Simulation summary

Al2S2BrI (Pmm2, orthorhombic) by SG4 (remark: doubtful) => CBM effective mass 0.42 m_e
B3N2P (R32, rhombohedral) by GFN1-xTB (tight binding) (remark: doubtful) => CBM effective mass 1.31 m_e